Calculated properties

crystal; symmetry; theory; compression modulus [GPa]
monoclinic Sc2CrZrGe4Se12; No. 5; r2SCAN+rVV10; 31
tetragonal CoNi2Zn; No. 123; r2SCAN; 185